Computed values

At the r²SCAN level, BaPtZn2 (space group R-3m) shows an interband imaginary permittivity ε″ at 3 eV of 7.2 and an interband imaginary permittivity ε″ at 5 eV of 4.6.